* SnZrO3 (space group R-3, no. 148), atomically thin sheet, 1-layer-thick film: r²SCAN+rVV10 formation energy -2.67 eV/atom
* Ba3Ga2Si4 (space group C2/m, no. 12): r²SCAN+SOC (remark: doubtful: it includes the strain energy of another functional's geometry) formation energy -0.51 eV/atom
* Sc4Ga2Ge3O15 (space group Cc, no. 9): OFR2 (remark: doubtful: it includes the strain energy of another functional's geometry) formation energy -2.56 eV/atom
* HfNbSnS6 (space group P312, no. 149), atomically thin sheet, 1-layer-thick film: HSE06+D3(BJ) (remark: doubtful: it includes the strain energy of another functional's geometry) formation energy -1.00 eV/atom
* KReF6 (space group Fm-3m): DFT-r2SCAN formation energy -2.54 eV/atom
* CuZn2P2O8 (space group P-1, no. 2): DFT-r2SCAN formation energy -1.99 eV/atom
* CsCaSbCl6 (space group P312, no. 149): MACE-MPA-0 (machine-learned potential) formation energy -1.81 eV/atom
* SrBi2O4 (space group C2/m, no. 12): r²SCAN+D3(BJ) formation energy -1.92 eV/atom
* ordered Hf0.6Zr0.4Se2 (space group C2/m, no. 12): r²SCAN+D3(BJ) formation energy -1.56 eV/atom
* Be2Hf (space group P6/mmm): DFT-r2SCAN formation energy -0.20 eV/atom
* Ba2AgSn2 (space group C2/m, no. 12): DFT-r2SCAN (remark: doubtful: this method may have relaxed the cell to another structure than the given one) formation energy -0.66 eV/atom
* K2NaSbO4 (space group I-4, no. 82): DFT-PBEsol formation energy -1.59 eV/atom
* Pb2CdSeTe2 (space group P3m1, no. 156): DFT-r2SCAN formation energy -0.52 eV/atom
* tetragonal yttrium niobate: SCAN+rVV10 (remark: doubtful: it includes the strain energy of another functional's geometry) formation energy -3.60 eV/atom
* MgRhCoSi (space group F-43m, no. 216): DFT-r2SCAN formation energy -0.49 eV/atom
* ScNb2O6 (space group P21/c, no. 14): DFT-r2SCAN formation energy -3.13 eV/atom